Computed values

| Crystal | Symmetry | System | Functional | Remark | Directional harmonic mean hole mass ⟨1/mh*⟩⁻¹ [m₀] |
|---|---|---|---|---|---|
| monoclinic H4MnO2Cl2 | C2/m | uniaxial strain ∥ [001]: -3% | r2SCAN | not the ground state; doubtful | 1.933 |